Calculated properties

Crystal & System & Theory & Remark & Post-adsorption work function φ [eV] \\
\hline
Ru(0001), with a quarter layer of O in hcp hollows (2×2) & intact adsorbed SiCl2, coverage 0.99 per nm² & r²SCAN on r²SCAN+rVV10 geometries & a bond of the surface opens & 5.43 \\